With DFT-PBEsol, we obtain for AlMnV4 [#123] a bulk elastic modulus of 193 GPa.